First-principles data

Na2CaHfTe4 in P2/m, -2.4% biaxial strain in the (001) plane, other dimensions held | rev-vdW-DF2 | energy difference ΔE with respect to the unstrained lattice: 9.524 meV per atom | average in-plane stress (σxx + σyy)/2 (tensile > 0): -2.174 GPa